{"compound": "Cu₉Ag", "space_group": "P4/mmm", "method": "r2SCAN", "C11 [GPa]": 239, "C12 [GPa]": 87.3, "C13 [GPa]": 139, "C33 [GPa]": 177, "C44 [GPa]": 80.9, "C66 [GPa]": 35.5}
{"compound": "DyNiBi", "space_group": "F-43m", "method": "r2SCAN", "C11 [GPa]": 187, "C12 [GPa]": 41.8, "C44 [GPa]": 47.3}
{"compound": "Sr₃Ag₂Zn₄", "space_group": "C2/m", "method": "r2SCAN", "C44 [GPa]": 13.7, "C55 [GPa]": 13.2, "C66 [GPa]": 14.7, "C15 [GPa]": -6.4, "C25 [GPa]": -8.0, "C35 [GPa]": -6.2}
{"compound": "ordered LaHf₀.₅Zr₀.₅P₂", "space_group": "P2/m", "method": "r2SCAN", "C11 [GPa]": 183, "C12 [GPa]": 52.3, "C13 [GPa]": 76.9, "C22 [GPa]": 183, "C23 [GPa]": 77.3, "C33 [GPa]": 183}